Simulation summary

compound & case & theory & remark & result \\
\hline
heavily Ga-doped Si$_{3}$Ge (P-4m2) with 6.25% substitution on the Ge sublattice (7.5×10²⁰ cm⁻³) & ordered alloy, neutral dopants in a periodic supercell, undoped r2SCAN lattice parameters, without SOC & TASK on r²SCAN geometries & not checked against measurements & distance of E$_{F}$ below the VB edge (undoped host, equal number of holes, jellium countercharge) 0.317 eV \\
gaseous CHCl & name: chloromethylene & ωB97M-V//ωB97X-D3(BJ) & a ground state's spin is unsure & ground state multiplicity M 1 \\
β-Si$_{3}$N$_{4}$(0001) surface with OH and NH densities of 6.0 and 6.0 nm⁻², respectively & dicarbonyl(cyclopentadienyl)(ethyl)ruthenium adsorbed, cell footprint 1.50 nm² & transition-state theory on rev-vdW-DF2//r²SCAN+rVV10 & not checked against measurements; the slab has a lower form & log10 of the molecular desorption rate constant in s⁻¹ at 150 °C 12.0 \\
zinc-blende GeSi & substitutional P on the Si site, ordered model, q = +1 & DFT (PBEsol) & - & isotropic on-site force constant of P 11.0 eV/Å² \\
SiH$_{2}$Cl$_{2}$(ads) → SiHCl$_{2}$(ads) + H(ads) on Si-terminated Mo$_{3}$Si(110) & - & RPBE//rev-vdW-DF2 & the top lies below the separated reactants or products & E$_{a}$ from the adsorbed reactant 0.14 eV; apparent activation energy relative to the gas-phase reactant -0.62 eV \\
GaBr$_{3}$ on α-cristobalite SiO$_{2}$(101) with 4.9 single silanols per nm² & adsorbed as the whole molecule, 0.61 per square nanometre & r²SCAN+rVV10 & - & distortion energy of the surface on adsorption 0.29 eV; distortion energy of the adsorbate, E$_{dist}$,ads 0.26 eV; interaction energy between the distorted adsorbate and distorted surface -1.78 eV; ΔE$_{c}$,nl on adsorption (nonlocal dispersion term) -0.28 eV; adsorption-induced change in zero-point energy 0.02 eV; harmonic wavenumber of the highest-frequency adsorbate mode 325 1/cm \\
vapor-phase oxidative addition (OA) step Co(CO)$_{3}$ + H$_{2}$O → CoH(OH)(CO)$_{3}$ & - & transition-state theory with Eckart tunneling on r²SCAN-D4//ωB97X-D3(BJ) & the same calculation in ωB97M-V missed its lab check on rates; may be far slower at low pressure & log10 k at 100 °C (high-pressure limit, k in cm³ molecule⁻¹ s⁻¹) -22.4; log10 k at 200 °C (high-pressure limit, k in cm³ molecule⁻¹ s⁻¹) -20.3; log10 k at 300 °C (high-pressure limit, k in cm³ molecule⁻¹ s⁻¹) -18.8; log10 k at 400 °C (high-pressure limit, k in cm³ molecule⁻¹ s⁻¹) -17.8 \\
the aqueous cleavage of the Si-O bond of Si(OSiH3)F2-OSiH3 (a cluster model of SiO2) by water (helped by NH3) & 3 further explicit waters, etchant at 1 mol/L, associative path & ωB97M-V/SMD//B3LYP-D4 & this method missed its lab check & Gibbs free energy of activation ΔG‡ at 25 °C for the greatest climb from the reactants or any previously reached minimum 58.9 kJ/mol; log10 of the reaction rate per bond in 1/s from the Eyring equation at 25 °C with 1 M etchant 2.5; Eyring log(k$_{2}$/M⁻¹ s⁻¹) per bond at 25 °C and infinite dilution 5.3 \\